Computed values

## anatase TiO$_2$(101) without adsorbates, etch step Cl2(g) → Cl (on 1 O) + Cl (on 1 Ti) (Cl2 breaking its Cl-Cl bond), cell area 1.16 nm²
r2SCAN+rVV10 results
Bader charge of the reacting Ti atom at the transition state: 2.32 e
Bader charge of the reacting O atom at the transition state: -0.93 e

## bare TiN(100), reaction [C4H7O]* + Hf(NMe2)4 → NMe2* + [C4H7O]Hf(NMe2)3* (Hf(NMe2)4 = tetrakis(dimethylamido)hafnium) at a full inhibitor layer of butanal (bound by butanal → C4H7O* + ½ H2; 5.6 per nm²), less one molecule per cell,, 1.78 nm² cell
r2SCAN+rVV10 results
remark: an unconfirmed saddle
Bader charge of the reacting Ti atom at the transition state: 1.90 e
Bader charge of the reacting O atom at the transition state: -1.24 e
Bader charge of the reacting Hf atom at the transition state: 2.41 e
Bader charge of the reacting N atom at the transition state: -1.23 e

## clean C54-TiSi$_2$(001), reaction MoO2Cl2 → MoOCl2* + O* at a full inhibitor layer of aniline (bound by aniline → C6H6N* + H*; 4.5 per nm²), supercell area of 1.57 nm²
r2SCAN+rVV10 results
remark: the slab has a lower form
Bader charge of the reacting Ti atom at the transition state: 1.64 e
Bader charge of the reacting Mo atom at the transition state: 1.97 e
Bader charge of the reacting O atom at the transition state: -1.49 e